Simulation summary

Within r2SCAN, a neutral La vacancy in LaYO3 [P3m1] (30-atom cell) is found to have a computed maximum bandgap in the neighbourhood of the Fermi energy of 4.440 eV and a computed E_LUMO − E_HOMO of 0.000 eV.
The (100) face of K2NaNbO4 [I-4, No. 82] (11.4 Å film) was studied in HSE12s, where its computed minimum direct energy gap equals 4.857 eV.
Within r2SCAN-L, In substituting for Zn (In_{Zn}) in LaAu2Zn2 [I4/mmm, No. 139] (1 in 10) is found to have a DOS near EF (about ±0.4 eV) of 0.566 states/eV per atom.
Within r2SCAN+rVV10, Ti4Ni2P3 [Amm2, No. 38] is found to have a formation enthalpy of -1.16 eV atom⁻¹.
Within PBEsol, a (110)-oriented slab of Ti2VSn (about 12 Å thick (on the ordered crystal's own axes), with Si for the outermost Sn) is found to have a net spin moment of 0.28 μB/atom.
The (100) face of BaSrW2O8 [I-4m2, No. 119] (11.8 Å film) was studied in r2SCAN+rVV10 (remark: doubtful: it includes the strain energy of another functional's geometry), where its surface energy σ equals 0.42 J/m2.
Within optB88-vdW, P substituting for C in W2C [Pbcn] (25% P) is found to have a DOS near EF (about ±0.4 eV) of 0.526 states/eV per atom.
The (0001) face of Ni2CuGe4 [R-3m, No. 166] (16.2 Å film) was studied in SevenNet-0 (machine-learned potential), where its surface energy σ equals 0.63 J/m2.